DFT results

r2SCAN meta-GGA run on AlBaH5 in Pna2_1, #33 finished: electrons per atom (filled shells, Ba 5p) = 6.0, band centre from the valence band top (filled shells, Ba 5p) = -12.35 eV, electrons per atom (filled shells, Al 3p) = 2.1, band centre from the valence band top (filled shells, Al 3p) = -3.40 eV, electrons per atom (filled shells, H 1s) = 1.3, band centre from the valence band top (filled shells, H 1s) = -2.74 eV
r²SCAN+rVV10 run on K2PtCl6-type ZrTl2Cl6 finished: nearest neighbours (Zr–Cl) = 2.46 Å, nearest neighbours (Tl–Cl) = 3.51 Å
r2SCAN meta-GGA run on PtNi2P in Cmcm, #63 finished: states at the Fermi level per eV per atom of its element (Ni 3d) = 0.44, states at the Fermi level per eV per atom of its element (Pt 5d) = 0.22, states at the Fermi level per eV per atom of its element (P 3p) = 0.21
HSE06 hybrid DFT run on Ga7In5 in P1, #1 finished: computed band gap = 0.00 eV
r²SCAN+U shifted to the HSE06 gap run on Li2Cr3P4O14 in P-1, #2 finished: onset of direct absorption at 1 per μm = 4.72 eV, computed onset above band gap = 0.09 eV, onset of direct absorption at 10 per μm = 7.24 eV, direct absorption at 589 nm = 0.00 per μm, efficiency of an ideal solar cell 0.5 μm thick by direct absorption = 0.0 %
r2SCAN meta-GGA run on Ga2SiSe in I-42d finished: bulk modulus = 64 GPa
r²SCAN+U shifted to the HSE06 gap run on Mn2CaO4 in Pnma, #62 finished: computed onset above band gap = 0.01 eV, onset of direct absorption at 10 per μm = 3.19 eV, direct absorption at 589 nm = 2.2 per μm, efficiency of an ideal solar cell 0.5 μm thick by direct absorption = 25.7 %
r2SCAN meta-GGA run on Ta3W4Mo in P4/mmm finished: states at Fermi level with spin-orbit coupling = 0.45 per eV per atom
r2SCAN meta-GGA run on Y6RuGa2 in P-62m finished: reflectance (450 nm) = 44 %, reflectance (550 nm) = 43 %, reflectance (633 nm) = 47 %, reflectance (650 nm) = 47 %
r2SCAN meta-GGA run on Mn9W2Hf in R-3m, #166 finished: log moment slope with log volume = 2.25, hydrostatic bulk modulus = 107 GPa
r2SCAN meta-GGA run on Au3GaAl2 in P21/m finished: interband ε2 (3 eV) = 17, interband ε2 (5 eV) = 4.7
r2SCAN meta-GGA run on TaB2 in I4_1/amd, #141 finished: states at the Fermi level = 0.30 per eV per atom
r2SCAN meta-GGA run on ZrNiRh2 in P4/mmm finished: permittivity at 633 nm (ε1) = 16, permittivity at 633 nm (ε2) = 19
r2SCAN meta-GGA run on MnZn2N3 in Cmc2_1, #36 finished: bulk modulus = 173 GPa
r2SCAN meta-GGA run on CeCo2P2 in I4/mmm finished: energy of formation = -1.02 eV/atom
r²SCAN+rVV10 run on Ba3BAsS7 in Pnma, #62 finished: energy of formation = -1.49 eV/atom
HSE06 hybrid DFT run on AlAgBr2Cl2 in P1, #1 finished: computed least direct gap = 4.92 eV, computed band gap with spin-orbit coupling = 4.69 eV
r2SCAN meta-GGA run on TiScB4 in P6/mmm, #191 finished: mean interband ε2 from 800 to 2500 nm = 10
r²SCAN+rVV10 run on ScLa4Te5 in R-3m, #166 finished: states at Fermi level with spin-orbit coupling = 0.69 per eV per atom
r2SCAN meta-GGA run on Ta2La2SrN6 in I4/mmm, #139 finished: hole mass (in the ab plane) = 0.59 m_e
r2SCAN meta-GGA run on RhSr2BaO6 in P2_1/c, #14 finished: elastic constant (C44) = 33.8 GPa, elastic constant (C55) = 43.2 GPa, elastic constant (C66) = 34.2 GPa, elastic constant (C15) = -1.5 GPa, elastic constant (C25) = -12.9 GPa, elastic constant (C35) = 13.7 GPa
HSE06 hybrid DFT run on Ga2CoTeO8 in Cmmm, #65 finished: sizes of the largest moments within atomic spheres (Co) = 0.85 μB
r2SCAN meta-GGA run on spinel CdLu2Se4 finished: r2SCAN gap without the coupling = 1.08 eV
r2SCAN meta-GGA run on Zr3MgC in Cmcm, #63 finished: width of hyperbolic range = 0.00 eV, mean interband ε2 from 800 to 2500 nm = 29
r2SCAN meta-GGA run on hexagonal WSi2 finished: electron density of states mass = 0.79 m_e, effective density of conduction states at 300 K = 1.8e+19 per cm³, distance to the next conduction band = 0.73 eV, hole mass = 0.48 m_e, hole density of states mass = 0.99 m_e, effective density of valence states at 300 K = 2.5e+19 per cm³
r²SCAN+rVV10 run on ScAgBaTe3 in P2_1/m, #11 finished: elastic constant (C46) = -1.5 GPa
r²SCAN+rVV10 shifted to the HSE06 gap run on VNiCs2S4 in C2/c, #15 finished: computed onset above band gap = 0.01 eV, onset of direct absorption at 10 per μm = 3.01 eV, direct absorption at 589 nm = 0.00 per μm, efficiency of an ideal solar cell 0.5 μm thick by direct absorption = 14.2 %
r²SCAN+U+rVV10 run on Cs2MnSnCl6 in Fm-3m finished: electron density of states mass = 1.3 m_e, effective density of conduction states at 300 K = 3.7e+19 per cm³, distance to the next conduction band of its spin = 0.35 eV, hole mass = 1.2 m_e, hole density of states mass = 2.3 m_e, effective density of valence states at 300 K = 8.7e+19 per cm³
r²SCAN+rVV10 shifted to the HSE06 gap run on BiPm2Cs3Se6 in C2/m, #12 (remark: 4f levels left out) finished: onset of direct absorption at 1 per μm = 3.27 eV, computed onset above band gap = 0.33 eV, onset of direct absorption at 10 per μm = 3.45 eV, direct absorption at 589 nm = 0.00 per μm, efficiency of an ideal solar cell 0.5 μm thick by direct absorption = 2.2 %
r2SCAN meta-GGA run on Ni3YSi in P4mm, #99 finished: elastic constant (C11) = 206 GPa, elastic constant (C12) = 85.1 GPa, elastic constant (C13) = 130 GPa, elastic constant (C33) = 233 GPa, elastic constant (C44) = 84.4 GPa, elastic constant (C66) = 55.9 GPa
r2SCAN meta-GGA run on Zn5PtZr in P4/mmm, #123 finished: bulk modulus = 114 GPa
r2SCAN meta-GGA run on Pd4CaGe2 in P4_2/mnm, #136 finished: states at the Fermi level = 0.53 per eV per atom